Simulation summary

1. KGdTe4 (P4/nbm): r2SCAN+rVV10 K-projected mean phonon frequency 106 1/cm, Gd-projected mean phonon frequency 98 1/cm, Te-projected mean phonon frequency 96 1/cm
2. Al4 Mn1 Se8 Zn1 (C2): DFT-r2SCAN Zn-projected mean phonon frequency 138 1/cm, Mn-projected mean phonon frequency 164 1/cm, Al-projected mean phonon frequency 312 1/cm, Se-projected mean phonon frequency 148 1/cm
3. Cd1 Cu2 Ge1 S2 Te2 (C2): DFT-r2SCAN Cu-projected mean phonon frequency 114 1/cm, Cd-projected mean phonon frequency 94 1/cm, Ge-projected mean phonon frequency 185 1/cm, Te-projected mean phonon frequency 115 1/cm, S-projected mean phonon frequency 255 1/cm
4. Br4 Ce1 Cl2 Cs2 (C2/m): r2SCAN+rVV10 Cs-projected mean phonon frequency 49 1/cm, Ce-projected mean phonon frequency 136 1/cm, Br-projected mean phonon frequency 89 1/cm, Cl-projected mean phonon frequency 133 1/cm
5. C5H6LiN3O3 (P21/c): r2SCAN+rVV10 Li-projected mean phonon frequency 387 1/cm, C-projected mean phonon frequency 907 1/cm, O-projected mean phonon frequency 455 1/cm, N-projected mean phonon frequency 695 1/cm, H-projected mean phonon frequency 1689 1/cm
6. Ag1 Cs1 Np1 S3 (Cmcm): r2SCAN+rVV10 Cs-projected mean phonon frequency 61 1/cm, Ag-projected mean phonon frequency 98 1/cm, Np-projected mean phonon frequency 102 1/cm, S-projected mean phonon frequency 226 1/cm
7. mcbirneyite (Cu3V2O8): DFT-r2SCAN Cu-projected mean phonon frequency 196 1/cm, V-projected mean phonon frequency 398 1/cm, O-projected mean phonon frequency 444 1/cm
8. Ir1 Mg1 O6 Ru1 (P-31c): DFT-r2SCAN mean phonon frequency 391 1/cm, T_D derived from the average phonon frequency 750 K, largest phonon band gap 12 1/cm, zero-point energy correction 72.7 meV atom⁻¹, specific heat capacity at constant volume c_V (T = 298 K) 0.400 J/(g K)
9. Bi2 Sb1 Se3 (P-3m1): r2SCAN+rVV10 Bi-projected mean phonon frequency 72 1/cm, Sb-projected mean phonon frequency 108 1/cm, Se-projected mean phonon frequency 120 1/cm
10. As1 Ni1 O6 Rh1 (P-31c): r2SCAN+U Ni-projected mean phonon frequency 192 1/cm, Rh-projected mean phonon frequency 275 1/cm, As-projected mean phonon frequency 266 1/cm, O-projected mean phonon frequency 485 1/cm
11. Cs1 Fe2 S3 (Cmcm): r2SCAN+rVV10 Cs-projected mean phonon frequency 59 1/cm, Fe-projected mean phonon frequency 213 1/cm, S-projected mean phonon frequency 238 1/cm
12. CaGaIrO6 (P-31c): DFT-r2SCAN mean phonon frequency 353 1/cm, T_D derived from the average phonon frequency 677 K, largest phonon band gap 51 1/cm, zero-point energy correction 65.6 meV atom⁻¹, specific heat capacity at constant volume c_V (T = 298 K) 0.432 J/(g K)